the reaction H2* → 2 H* on Ir(111) precovered with 7.8 CO per nm², 1.03 nm² cell; rev-vdW-DF2 (remark: this method missed its lab check on clean surfaces' barriers; DFT didn't follow the whole path; the clean surface's value is doubtful); transition-state energy relative to that on the clean surface, both referenced to the gas phase 0.11 eV
reaction SiH3Cl* → SiH2Cl* + H* on Si-terminated PtSi(011) (axes b < a < c) precovered with 3.8 CH2CHCH2 per nm², 1.58 nm² cell; rev-vdW-DF2 (remark: this method missed its lab check on clean surfaces' barriers; it binds differently on the clean surface); transition-state energy relative to that on the clean surface, both referenced to the gas phase 0.44 eV
the reaction SiH3CH3* → CH3* + SiH3* on Si-terminated C54-TiSi2(111) precovered with 5.9 I per nm², 1.36 nm² cell; optB88-vdW//rev-vdW-DF2 (remark: the same calculation in rev-vdW-DF2 missed its lab check on clean surfaces' barriers; the layer has a lower arrangement that the search missed; DFT didn't follow the whole path; it binds differently on the clean surface); transition-state energy relative to that on the clean surface, both referenced to the gas phase 0.91 eV
step HCOOH* → CHOH* + O* on hfac-precovered Rh(111) (1.3 hfac/nm²), 1.57 nm² cell, hfac: hexafluoroacetylacetonate; r2SCAN+rVV10//rev-vdW-DF2 (remark: the same calculation in rev-vdW-DF2 missed its lab check on clean surfaces' barriers; the barrier may be too high, as the path starts above the reactants' lowest state; the slab's lower magnetic state isn't used; the clean surface's value is doubtful; the clean surface's cell may differ in width); transition-state energy relative to that on the clean surface, both referenced to the gas phase -0.14 eV
reaction WCl$_6$* + H* → WCl$_5$* + HCl* on Si-terminated tetragonal WSi$_2$(112) precovered with 7.2 H per nm², 1.24 nm² cell; optB88-vdW//rev-vdW-DF2 (remark: the same calculation in rev-vdW-DF2 missed its lab check on clean surfaces' barriers; the layer rearranges into a higher form than its reference, and a lower one may exist; the clean surface's value is doubtful); transition-state energy relative to that on the clean surface, both referenced to the gas phase 1.50 eV
reaction CoCp(CO)2* → Co(cyclo[CCHCHCHCH])(CO)2* + H* on Si-terminated CoSi2(111) precovered with 8.1 Cl per nm², 1.49 nm² cell; RPBE//rev-vdW-DF2 (remark: the surface itself rearranges; the layer rearranges into a higher form than its reference, and a lower one may exist; it binds differently on the clean surface); transition-state energy relative to that on the clean surface, both referenced to the gas phase 2.94 eV
reaction Zn(C2H5)2* → Zn(C2H5)* + C2H5* on Ru(0001) precovered with 3.1 Me-amd per nm², 1.59 nm² cell, Me-amd: N,N'-dimethylacetamidinate; r2SCAN+rVV10//rev-vdW-DF2 (remark: the same calculation in rev-vdW-DF2 missed its lab check on clean surfaces' barriers; the clean surface's cell may differ in width; the clean surface's value is doubtful; the top lies below the separated reactants or products); transition-state energy relative to that on the clean surface, both referenced to the gas phase 0.43 eV
reaction Al(CH3)2Cl* → Al(CH3)Cl* + CH3* on Al-terminated RuAl(100) precovered with 2.5 acac per nm², 1.61 nm² cell, acac: acetylacetonate; optB88-vdW//rev-vdW-DF2 (remark: the same calculation in rev-vdW-DF2 missed its lab check on clean surfaces' barriers; the saddle has no imaginary mode on a rigid slab; it binds differently on the clean surface; the clean surface's cell may differ in width); transition-state energy relative to that on the clean surface, both referenced to the gas phase 0.04 eV
the reaction Mo((CH3)3CN)2(N(CH3)2)2* → Mo((CH3)3CN)2(N(CH3)2)* + N(CH3)2* on Mo(110) precovered with 9.1 CO per nm², 1.75 nm² cell; optB88-vdW//rev-vdW-DF2 (remark: the same calculation in rev-vdW-DF2 missed its lab check on clean surfaces' barriers; it binds differently on the clean surface); transition-state energy relative to that on the clean surface, both referenced to the gas phase 2.60 eV
CHCCHCC* dissociation to CHCC* and CHC* on Al–Ir-terminated IrAl(110) with an adlayer of 15.6 Al atoms nm⁻², 1.02 nm² cell; r2SCAN+rVV10//rev-vdW-DF2 (remark: the same calculation in rev-vdW-DF2 missed its lab check on clean surfaces' barriers; the barrier may be too high, as the path starts above the reactants' lowest state; the surface itself rearranges); transition-state energy relative to that on the clean surface, both referenced to the gas phase -0.12 eV
reaction Ni(CH2CHCH2)(Cp)* → Ni(CH2CCH2)(Cp)* + H* on Si-terminated NiSi2(111) precovered with 5.2 I per nm², 1.15 nm² cell; rev-vdW-DF2 (remark: this method missed its lab check on clean surfaces' barriers; it binds differently on the clean surface; the clean surface's value is doubtful); transition-state energy relative to that on the clean surface, both referenced to the gas phase 0.77 eV
the reaction Al(CH3)2Cl* → Al(CH3)2* + Cl* on Al-terminated Al3Ta(110) precovered with 7.2 Br per nm², 1.4 nm² cell; RPBE//rev-vdW-DF2 (remark: the layer has a lower arrangement that the search missed; the surface itself rearranges; counts from the reactant's rearranged layer; may include a further rebuilding of the surface; the clean surface was searched harder than the layer; it binds differently on the clean surface; the clean surface's value is doubtful); transition-state energy relative to that on the clean surface, both referenced to the gas phase 1.01 eV